Sc3CuAl7Ge in Pmmm by r²SCAN => shear modulus 75 GPa, Young's modulus 178 GPa
Sm4Ti3O12 in R-3 by r²SCAN => volume 11.6 Å³ per atom